We ran GGA-PBEsol on orthorhombic Cu5ZnP2BiAs (Amm2, No. 38) and found that its volume is 16 Å³ per atom. When orthorhombic selenium (Pbam, No. 55) is calculated with PET-OMAD-S (machine-learned potential) (remark: doubtful: it includes the strain energy of another functional's geometry), the energy relative to the P3121 structure is 95.02 meV/atom.